Simulation summary

| compound | symmetry | functional | remark | ΔE$_{mix}$ vs. R3m InSe and R3m InS [meV/atom] |
|---|---|---|---|---|
| In$_{2}$SeS | R3m | revPBE+D3 | doubtful: it includes the strain energy of another functional's geometry | 7.398 |